Calculated properties

Q: What does DFT (r2SCAN) give for a (001)-oriented Zn2GaGeI3 surface in Pmm2 (remark: may be polar)?
A: The surface energy is 0.32 J/m².

Q: What does DFT (r2SCAN) give for Ba7PbBe4Ti7O26 in Cm?
A: The density is 5.86 g/cm³, the energy above competing phases is 45 meV/atom and the cohesive energy is 6.28 eV/atom.

Task: estimate the HSE06 with spin-orbit coupling where it matters, at 300 K result for BiInS3 in Pnma (carriers: electrons).
Answer: density-of-states mass of the electrons in HSE06 0.62 mₑ

Task: estimate the Boltzmann equation in r2SCAN, with Ta's mass set to 92.9 result for CeHfTaO6 in P312 (temperature: 300, mass of: Ta, mass: 92.9).
Answer: mean width of the phonons, as a share of their frequency, at 300 K by the Boltzmann equation in r2SCAN, with one element's mass changed 1.98 %, share of the lattice thermal conductivity that is tunnelling between modes at 300 K by the Boltzmann equation in r2SCAN, with one element's mass changed 4.59 %, share of the heat-carrying phonons' scattering that is by four-phonon collisions at 300 K by the Boltzmann equation in r2SCAN, with one element's mass changed 5.3 % and free path beyond which half of the heat is carried at 300 K by the Boltzmann equation in r2SCAN, with one element's mass changed 24.8 nm

Q: What does Boltzmann equation in r2SCAN+U give for Ag2BiNi2(AsO4)3 in I41/acd (temperature: 300) (remark: without scattering by spins)?
A: The mean lattice thermal conductivity at 300 K by the Boltzmann equation in r2SCAN+U is 1.66 W/(m K), the lattice thermal conductivity in its worst direction at 300 K by the Boltzmann equation in r2SCAN+U is 1.54 W/(m K) and the ratio of the best direction's lattice thermal conductivity to the worst's at 300 K by the Boltzmann equation in r2SCAN+U is 1.12.

Task: estimate the DD-r2SCANH result for AlSiCN in Pmn21.
Answer: excess of the least direct gap over the band gap by DD-r2SCANH 0.78 eV

Q: What does DFT (r2SCAN) give for TiNbS3 in R-3?
A: The spin polarisation of the current, negative for the minority spin is 0.00 %, the lowest plasma frequency of any direction is 1.59 eV, the highest plasma frequency of any direction is 2.26 eV, the resistivity times mean free path is 29.5 10⁻¹⁶ Ω m², the resistivity times mean free path, along the best axis is 24.9 10⁻¹⁶ Ω m² and the resistivity times mean free path, along the worst axis is 46.5 10⁻¹⁶ Ω m².

Q: What does DFT (r2SCAN) give for ordered Ga0.2Al0.8 in I4/mmm?
A: The density is 3.65 g/cm³, the energy above competing phases is 37 meV/atom, the cohesive energy is 3.40 eV/atom and the states at Fermi level is 0.38 per eV per atom.